{"formula": "bcc V", "case": "under uniaxial strain of +2.25% in the [111] direction", "xc": "PBEsol+DMFT", "highest long-lived on-site d-electron moment in the paramagnetic (PM) phase [Bohr magnetons]": 0.328, "largest equal-time local magnetic moment of any d shell [Bohr magnetons]": 1.929, "m*/m_band": 1.345}
{"formula": "RuNi8", "sg": "I4/mmm", "xc": "PBEsol+DMFT", "highest long-lived on-site d-electron moment in the paramagnetic (PM) phase [Bohr magnetons]": 0.442, "largest equal-time local magnetic moment of any d shell [Bohr magnetons]": 1.581, "m*/m_band": 1.853}
{"formula": "Ta2MnCuPt12", "sg": "I4/mmm", "case": "-0.5% biaxial strain in the (001) plane", "xc": "PBEsol+DMFT", "highest long-lived on-site d-electron moment in the paramagnetic (PM) phase [Bohr magnetons]": 4.030, "largest equal-time local magnetic moment of any d shell [Bohr magnetons]": 4.116}
{"formula": "monoclinic ScNb2O6", "sg": "P21, No. 4", "xc": "PBEsol+DMFT", "highest long-lived on-site d-electron moment in the paramagnetic (PM) phase [Bohr magnetons]": 0.218, "largest equal-time local magnetic moment of any d shell [Bohr magnetons]": 1.410, "m*/m_band": 1.274}
{"formula": "orthorhombic CaFeRhP2", "sg": "F222, No. 22", "case": "chemically ordered, I-4m2", "xc": "PBEsol+DMFT", "highest long-lived on-site d-electron moment in the paramagnetic (PM) phase [Bohr magnetons]": 0.456, "largest equal-time local magnetic moment of any d shell [Bohr magnetons]": 1.760, "m*/m_band": 1.374}
{"formula": "tetragonal Mn5Ga2Ge", "sg": "I-4m2, No. 119", "case": "ε_biax = +2% in the (001) plane, all other strains zero", "xc": "PBEsol+DMFT", "remark": "not the ground state", "highest long-lived on-site d-electron moment in the paramagnetic (PM) phase [Bohr magnetons]": 2.628, "largest equal-time local magnetic moment of any d shell [Bohr magnetons]": 3.050}
{"formula": "orthorhombic TlInCuCl2Br2", "sg": "Cmmm, No. 65", "xc": "PBEsol+DMFT", "highest long-lived on-site d-electron moment in the paramagnetic (PM) phase [Bohr magnetons]": 0.004, "largest equal-time local magnetic moment of any d shell [Bohr magnetons]": 0.161, "m*/m_band": 1.000}
{"formula": "tetragonal HfCrPd6", "sg": "P4/mmm, No. 123", "xc": "PBEsol+DMFT", "highest long-lived on-site d-electron moment in the paramagnetic (PM) phase [Bohr magnetons]": 4.100, "largest equal-time local magnetic moment of any d shell [Bohr magnetons]": 4.231}